A Ga atom (bonded to 4 O at 1.82 to 1.92 Å) (the highest in coupling of 3 such) in amorphous GaZnO_x (Ga/Zn = 5/1) (defect-free, quenched sample 6) was studied in r2SCAN with semicore states (remark: such values missed their lab check; a learned potential made the glass), where its quadrupole coupling C_Q of ⁷¹Ga equals 15.8 MHz.
Within r2SCAN, a Ga atom (with a share of the trapped electrons; neighbours O at 1.86, 1.88 and 2.03 Å; nearest metal Ga at 2.55 Å; 1.73 Å from the defect) at an O vacancy holding one H (charge -1; as H on metal; the missing O was bonded to 3 Ga; nearest metals Ga at 1.6 Å, Ga at 1.7 Å, Ga at 2.2 Å, Zn at 3.3 Å and Ga at 3.5 Å) in amorphous GaZnO_x (Ga/Zn = 2/1) (remark: such values missed their lab check; a learned potential made the glass; metals trap two of the electrons) is found to have a quadrupole coupling C_Q of ⁷¹Ga of 23.3 MHz and a field-gradient asymmetry η of 0.49.
A Ga atom (bonded to 5 O at 1.87 to 2.16 Å) in amorphous InGaO_x (In/Ga = 1/1) (defect-free, quenched sample 8) was studied in r2SCAN with semicore states (remark: such values missed their lab check; a learned potential made the glass), where its quadrupole coupling C_Q of ⁷¹Ga equals -17.9 MHz.
A Ga atom (bonded to 4 O; to 5 O without the defect; 2.42 Å from the defect) at an O vacancy holding one H (charge +1; as H on metal; the missing O was bonded to 1 In and 2 Ga; nearest metals Ga at 1.7 Å, In at 2.2 Å, Ga at 2.4 Å, In at 3.2 Å and Ga at 3.6 Å) in amorphous InGaO_x (In/Ga = 1/2) was studied in r2SCAN (remark: such values missed their lab check; a learned potential made the glass), where its quadrupole coupling C_Q of ⁷¹Ga equals 18.6 MHz and its field-gradient asymmetry η equals 0.28.
Within HSE06 on r2SCAN geometries, a Ga atom (bonded to 5 O; 3.92 Å from the defect) at an O vacancy holding one H (charge -1; as H on metal; the missing O was bonded to 1 In and 2 Ga; nearest metals In at 1.7 Å, Ga at 1.9 Å, Ga at 2.4 Å, In at 3.2 Å and Ga at 3.4 Å) in amorphous In-Ga oxide (In:Ga = 2:1) (remark: such values missed their lab check; a learned potential made the glass; it may ionize in a larger cell; metals trap two of the electrons, and in HSE06 such forms are almost never as stable as charge +1) is found to have a quadrupole coupling C_Q of ⁷¹Ga of 13.0 MHz.
A Ga atom (bonded to 4 O; 3.73 Å from the defect) at interstitial H (charge -1; as H on metal; nearest metals Zn at 1.7 Å, Zn at 1.8 Å, Zn at 2.8 Å, Zn at 3.3 Å and Zn at 3.4 Å) in amorphous Ga-Zn oxide (Ga:Zn = 1:5) was studied in r2SCAN (remark: such values missed their lab check; a learned potential made the glass; usually not the lowest form at this charge; the sign means little, as η is near 1), where its quadrupole coupling C_Q of ⁷¹Ga equals -10.0 MHz and its field-gradient asymmetry η equals 0.98.
Within LAK on r2SCAN geometries, a Ga atom (bonded to 5 O; 3.88 Å from the defect) at interstitial H (charge +1; as a hydroxyl; nearest metals Ga at 2.4 Å, Zn at 2.4 Å, Zn at 2.5 Å, Zn at 2.9 Å and Zn at 3.0 Å) in amorphous GaZnO_x (Ga/Zn = 1/2) (remark: such values missed their lab check; a learned potential made the glass; includes a lasting rearrangement of the glass) is found to have a quadrupole coupling C_Q of ⁷¹Ga of 27.6 MHz.
Within LAK on r2SCAN geometries, a Ga atom (bonded to 5 O; 3.08 Å from the defect) at an O vacancy with one H 3.0 Å away (charge -1; as H on metal; the missing O was bonded to 2 In and 1 Zn; the metals nearest to the vacant site are In at 1.4 Å, In at 2.4 Å, Zn at 2.6 Å, Ga at 3.1 Å and In at 3.7 Å) in amorphous InGaZnO4 of low density (4.75 g/cm³) (remark: such values missed their lab check; a learned potential made the glass; metals trap two of the electrons, and in HSE06 such forms are almost never as stable as charge +1) is found to have a quadrupole coupling C_Q of ⁷¹Ga of -17.0 MHz.
A Ga atom (bonded to 5 O at 1.85 to 2.18 Å) in amorphous Ga-Zn oxide (Ga:Zn = 1:1) (defect-free, quenched sample 5) was studied in LAK on r2SCAN geometries (remark: such values missed their lab check; a learned potential made the glass), where its quadrupole coupling C_Q of ⁷¹Ga equals -17.5 MHz.
A Ga atom (bonded to 5 O; 3.13 Å from the defect) at interstitial H (charge -1; as H on metal; nearest metals In at 1.8 Å, In at 1.9 Å, In at 2.8 Å, Ga at 3.1 Å and In at 3.5 Å) in amorphous indium gallium zinc oxide with an atomic ratio of In:Ga:Zn = 5:1:6 was studied in r2SCAN (remark: such values missed their lab check; a learned potential made the glass; usually not the lowest form at this charge; includes a lasting rearrangement of the glass), where its quadrupole coupling C_Q of ⁷¹Ga equals -8.9 MHz and its field-gradient asymmetry η equals 0.74.
Within HSE06 on r2SCAN geometries, a Ga atom (bonded to 4 O; 3.60 Å from the defect) at an O vacancy (charge 0; the missing O was bonded to 1 In and 2 Ga; nearest metals Ga at 1.6 Å, In at 1.7 Å, Ga at 2.8 Å, Ga at 3.2 Å and Ga at 3.6 Å) in amorphous In-Ga-Zn oxide (In:Ga:Zn = 2:3:1) (remark: such values missed their lab check; a learned potential made the glass; includes a lasting rearrangement of the glass) is found to have a quadrupole coupling C_Q of ⁷¹Ga of -16.0 MHz.
A Ga atom (bonded to 4 O at 1.82 to 1.86 Å) in Ga₂O₃ in the amorphous phase (defect-free, quenched sample 7) was studied in r2SCAN with semicore states (remark: such values missed their lab check; a learned potential made the glass; the sign means little, as η is near 1), where its quadrupole coupling C_Q of ⁷¹Ga equals 12.0 MHz.
A Ga atom (bonded to 5 O at 1.84 to 2.09 Å) in amorphous indium gallium zinc oxide with an atomic ratio of In:Ga:Zn = 3:2:1 (defect-free, quenched sample 8) was studied in r2SCAN with semicore states (remark: such values missed their lab check; a learned potential made the glass; the sign means little, as η is near 1), where its quadrupole coupling C_Q of ⁷¹Ga equals 17.7 MHz.
A Ga atom (neighbours O at 1.82, 1.88, 1.91 and 1.94 Å; nearest metal Zn at 2.89 Å; 2.55 Å from the defect) at interstitial H (charge +1; as a hydroxyl; nearest metals In at 2.5 Å, In at 2.5 Å, Ga at 2.5 Å, Ga at 2.5 Å and In at 2.9 Å) in amorphous indium gallium zinc oxide with an atomic ratio of In:Ga:Zn = 2:1:1 was studied in LAK on r2SCAN geometries (remark: such values missed their lab check; a learned potential made the glass), where its quadrupole coupling C_Q of ⁷¹Ga equals -22.3 MHz and its field-gradient asymmetry η equals 0.28.
A Ga atom (bonded to 4 O; 3.41 Å from the defect) at an O vacancy with two H 3.9 and 4.1 Å away (charge 0; as two H on metals; the missing O was bonded to 3 Ga; the metals nearest to the vacant site are Ga at 2.1 Å, Ga at 2.1 Å, Ga at 2.8 Å, Ga at 2.9 Å and Ga at 2.9 Å) in amorphous InGaO_x (In/Ga = 1/5) was studied in r2SCAN (remark: such values missed their lab check; a learned potential made the glass; includes a lasting rearrangement of the glass), where its quadrupole coupling C_Q of ⁷¹Ga equals -23.4 MHz and its field-gradient asymmetry η equals 0.40.
Within r2SCAN, a Ga atom (bonded to 4 O; 3.28 Å from the defect) at interstitial H (charge -1; as a hydroxyl; nearest metals In at 2.6 Å, In at 2.7 Å, In at 2.8 Å, Zn at 3.2 Å and In at 3.2 Å) in amorphous indium gallium zinc oxide with an atomic ratio of In:Ga:Zn = 4:1:1 (remark: such values missed their lab check; a learned potential made the glass; it may ionize in a larger cell; metals trap two of the electrons, and in HSE06 such forms are almost never as stable as charge +1) is found to have a quadrupole coupling C_Q of ⁷¹Ga of -14.4 MHz and a field-gradient asymmetry η of 0.69.
Within r2SCAN, a Ga atom (bonded to 4 O; 3.84 Å from the defect) at an O vacancy with one H 3.6 Å away (charge -1; as H on metal; the missing O was bonded to 2 In and 2 Zn; the metals nearest to the vacant site are In at 1.8 Å, In at 2.1 Å, Zn at 2.3 Å, Zn at 2.4 Å and In at 3.5 Å) in amorphous indium gallium zinc oxide with an atomic ratio of In:Ga:Zn = 1:1:4 (remark: such values missed their lab check; a learned potential made the glass; it may ionize in a larger cell; metals trap two of the electrons, and in HSE06 such forms are almost never as stable as charge +1) is found to have a quadrupole coupling C_Q of ⁷¹Ga of 18.1 MHz and a field-gradient asymmetry η of 0.51.
A Ga atom (bonded to 4 O; 3.00 Å from the defect) at an O vacancy (charge +2; the missing O was bonded to 1 In and 2 Ga; nearest metals Ga at 2.1 Å, In at 2.1 Å, Ga at 2.6 Å, Ga at 3.0 Å and In at 3.5 Å) in amorphous indium gallium zinc oxide with an atomic ratio of In:Ga:Zn = 1:4:1 was studied in r2SCAN (remark: such values missed their lab check; a learned potential made the glass), where its quadrupole coupling C_Q of ⁷¹Ga equals 22.9 MHz and its field-gradient asymmetry η equals 0.29.
A Ga atom (bonded to 4 O; 3.46 Å from the defect) at an O vacancy holding one H (charge +1; as H on metal; the missing O was bonded to 1 In and 2 Ga; nearest metals Ga at 1.9 Å, In at 2.1 Å, Ga at 2.4 Å, Zn at 2.8 Å and In at 3.6 Å) in amorphous In-Ga-Zn oxide (In:Ga:Zn = 1:2:1) was studied in LAK on r2SCAN geometries (remark: such values missed their lab check; a learned potential made the glass), where its quadrupole coupling C_Q of ⁷¹Ga equals 20.9 MHz.
Within HSE06 on r2SCAN geometries, a Ga atom (bonded to 4 O; to 5 O without the defect; 3.29 Å from the defect) at an O vacancy (charge 0; the missing O was bonded to 2 In, 1 Ga and 1 Zn; nearest metals In at 1.8 Å, Zn at 1.9 Å, In at 2.3 Å, Zn at 3.2 Å and Ga at 3.2 Å) in amorphous indium gallium zinc oxide with an atomic ratio of In:Ga:Zn = 1:3:2 (remark: such values missed their lab check; a learned potential made the glass; includes a lasting rearrangement of the glass) is found to have a quadrupole coupling C_Q of ⁷¹Ga of 14.0 MHz.
A Ga atom (bonded to 6 O; 3.88 Å from the defect) at an O vacancy holding two H (charge 0; as two H on metals; the missing O was bonded to 4 In; nearest metals In at 2.2 Å, In at 2.2 Å, In at 2.2 Å, In at 2.4 Å and In at 3.7 Å) in amorphous InGaO_x (In/Ga = 3/1) was studied in r2SCAN (remark: such values missed their lab check; a learned potential made the glass), where its quadrupole coupling C_Q of ⁷¹Ga equals 13.1 MHz and its field-gradient asymmetry η equals 0.53.
Within LAK on r2SCAN geometries, a Ga atom (bonded to 5 O at 1.90 to 2.00 Å) in amorphous In-Ga-Zn oxide (In:Ga:Zn = 2:1:2) (defect-free, quenched sample 6) (remark: such values missed their lab check; a learned potential made the glass) is found to have a quadrupole coupling C_Q of ⁷¹Ga of 12.0 MHz.
Within LAK on r2SCAN geometries, a Ga atom (bonded to 4 O; 3.40 Å from the defect) at an O vacancy with one H 2.5 Å away (charge -1; as H on metal; the missing O was bonded to 3 In and 1 Ga; the metals nearest to the vacant site are Ga at 1.6 Å, In at 2.1 Å, In at 2.2 Å, In at 2.4 Å and In at 3.6 Å) in amorphous indium gallium zinc oxide with an atomic ratio of In:Ga:Zn = 10:1:1 (remark: such values missed their lab check; a learned potential made the glass; the structure isn't a minimum in HSE06; metals trap two of the electrons, and in HSE06 such forms are almost never as stable as charge +1) is found to have a quadrupole coupling C_Q of ⁷¹Ga of 13.0 MHz.